Calculated properties

## (100) BiScO<sub>4</sub> surface (P2/c), atoms: as cut
r2SCAN meta-GGA results
semilocal ionisation energy: 5.46 eV
semilocal electron affinity: 3.90 eV

## K2CdSnO4 (P2/c), (10-1) surface
r2SCAN+rVV10 results
semilocal ionisation energy: 4.27 eV
semilocal electron affinity: 1.93 eV

## SrZn2As2 (P-3m1), (10-11) surface, against: InP
r2SCAN+rVV10 results
semilocal ionisation energy: 3.76 eV
semilocal electron affinity: 3.02 eV

## stannite Cu2CdSiTe4 (I-42m), (102) surface, against: water
r2SCAN+rVV10 results
semilocal ionisation energy: 4.92 eV
semilocal electron affinity: 4.18 eV

## (010) Ca<sub>4</sub>N<sub>2</sub>S surface (Pnma)
r2SCAN+rVV10 results
semilocal ionisation energy: 2.86 eV
semilocal electron affinity: 0.46 eV

## (120) Mg<sub>4</sub>CdTe<sub>5</sub> surface (I-4), against: water
r2SCAN+rVV10 results
semilocal ionisation energy: 6.04 eV
semilocal electron affinity: 3.37 eV

## (0001) BiScTeO<sub>6</sub> surface (P-31c), against: Si
r2SCAN+rVV10 results
semilocal ionisation energy: 5.54 eV
semilocal electron affinity: 2.91 eV

## (10-12) Y<sub>2</sub>ScN<sub>3</sub> surface (P-3m1)
r2SCAN meta-GGA results
semilocal ionisation energy: 3.45 eV
semilocal electron affinity: 2.99 eV

## (110) Mg<sub>2</sub>HgCdSe<sub>4</sub> surface (I-42m)
r2SCAN+rVV10 results
remark: from the mean of two faces 0.4 eV apart
semilocal ionisation energy: 6.16 eV
semilocal electron affinity: 4.66 eV

## (010) MgAl<sub>2</sub>GeN<sub>4</sub> surface (Pmn2<sub>1</sub>)
r2SCAN meta-GGA results
remark: about 0.4 eV less on a face of like energy
semilocal ionisation energy: 5.84 eV
semilocal electron affinity: 1.76 eV

## (11-2) Cs<sub>2</sub>(OH)Cl surface (P2<sub>1</sub>/m)
r2SCAN+rVV10 results
remark: about 0.4 eV more on a face of like energy; the crystal distorts in a learned potential
semilocal ionisation energy: 4.53 eV
semilocal electron affinity: -0.15 eV

## (001) AgGa<sub>3</sub>P<sub>2</sub>Te<sub>2</sub> surface (P-4m2), atoms: as cut
r2SCAN+rVV10 results
semilocal ionisation energy: 2.90 eV
semilocal electron affinity: 2.42 eV